Simulation summary

AlZn2CuTe4 (I-42m) | r2SCAN+rVV10 | shear modulus G: 26 GPa | Young's modulus: 68 GPa
HfAgF7 (P2_1) | r2SCAN+rVV10 | shear modulus G: 25 GPa | Young's modulus: 64 GPa
Sn4NbO6 (P21212) | DFT-r2SCAN | shear modulus G: 14 GPa | Young's modulus: 37 GPa
Nb8N9 (I-4m2) | DFT-r2SCAN | shear modulus G: 209 GPa | Young's modulus: 517 GPa
In8As6Te3 (P31m) | r2SCAN+rVV10 | shear modulus G: 21 GPa | Young's modulus: 53 GPa
AlRh2W7 (P4/mmm) | DFT-r2SCAN | shear modulus G: 125 GPa | Young's modulus: 327 GPa
MoPoO5 (P2_1/c) | DFT-r2SCAN | shear modulus G: 28 GPa | Young's modulus: 73 GPa
Ta3Zn2BiO12 (P-42_1m) | DFT-r2SCAN | shear modulus G: 81 GPa | Young's modulus: 212 GPa
Ni8P (Cmmm) | DFT (LDA) | shear modulus G: 94 GPa | Young's modulus: 250 GPa
MoCa2TeO8 (P2) | DFT-r2SCAN | shear modulus G: 39 GPa | Young's modulus: 104 GPa
InY3As2Te2 (P6_3/mmc) | DFT-r2SCAN | shear modulus G: 34 GPa | Young's modulus: 83 GPa
AlNaSiTeSe3 (P1) | r2SCAN+rVV10 | shear modulus G: 11 GPa | Young's modulus: 27 GPa
LiCu2B3S6 (I-42d) | r2SCAN+rVV10 | shear modulus G: 59 GPa | Young's modulus: 150 GPa
AlSi2B4O6N4H (P1) | DFT-r2SCAN | shear modulus G: 51 GPa | Young's modulus: 124 GPa
Ti3Sc2Si4 (P4_12_12) | DFT-r2SCAN | shear modulus G: 91 GPa | Young's modulus: 222 GPa
YRb3F6 (Ia-3) | r2SCAN+rVV10 | shear modulus G: 10 GPa | Young's modulus: 26 GPa